{"formula": "a-C53H47 (density 1.947 g/cm³)", "xc": "r2SCAN+rVV10", "remark": "a learned potential made the glass; the glass is under strong stress", "cv (harmonic, 100 K) [J g⁻¹ K⁻¹]": 0.205, "cv (harmonic, 150 K) [J g⁻¹ K⁻¹]": 0.387, "cv (harmonic, 200 K) [J g⁻¹ K⁻¹]": 0.579, "cv (harmonic, 250 K) [J g⁻¹ K⁻¹]": 0.780, "cv (harmonic, 300 K) [J g⁻¹ K⁻¹]": 0.987, "cv (harmonic, 400 K) [J g⁻¹ K⁻¹]": 1.39}
{"formula": "amorphous 30.7In2O3–39.2SnO2–30.1ZrO2 (mol%)", "xc": "r2SCAN+rVV10", "remark": "a learned potential made the glass", "cv (harmonic, 100 K) [J g⁻¹ K⁻¹]": 0.164, "cv (harmonic, 150 K) [J g⁻¹ K⁻¹]": 0.245, "cv (harmonic, 200 K) [J g⁻¹ K⁻¹]": 0.306, "cv (harmonic, 250 K) [J g⁻¹ K⁻¹]": 0.352, "cv (harmonic, 300 K) [J g⁻¹ K⁻¹]": 0.384, "cv (harmonic, 400 K) [J g⁻¹ K⁻¹]": 0.425}
{"formula": "amorphous Fe45Co28Al15Zr12", "xc": "r2SCAN meta-GGA", "remark": "a learned potential made the glass", "cv (harmonic, 100 K) [J g⁻¹ K⁻¹]": 0.237, "cv (harmonic, 150 K) [J g⁻¹ K⁻¹]": 0.321, "cv (harmonic, 200 K) [J g⁻¹ K⁻¹]": 0.365, "cv (harmonic, 250 K) [J g⁻¹ K⁻¹]": 0.389, "cv (harmonic, 300 K) [J g⁻¹ K⁻¹]": 0.403, "cv (harmonic, 400 K) [J g⁻¹ K⁻¹]": 0.419}
{"formula": "amorphous Ta56Nb30Ge14 oxide", "xc": "r2SCAN+rVV10", "remark": "a learned potential made the glass", "cv (harmonic, 500 K) [J g⁻¹ K⁻¹]": 0.420, "cv (harmonic, 600 K) [J g⁻¹ K⁻¹]": 0.436}